First-principles data

We ran HSE on O interstitial near the SiO₂–Si(001) interface (0.4 Å into Si from interface 1, 2 Si bonds at q = +2, 2 Si bonds at q = -2) (remark: one site in one model; one charge is only metastable; includes a wider rearrangement of the stack; the defect moves or rebonds away from this site; its depth differs with its charge; this method missed its lab check; includes rebonding) and found that its vertical level above valence band of Si (charge +1 to 0) is 1.14 eV, its relaxation energy after the vertical transition (charge +1 to 0) is 3.72 eV and its mass-weighted displacement ΔQ between the charge states (+1/0) is 16.2 amu^½ Å.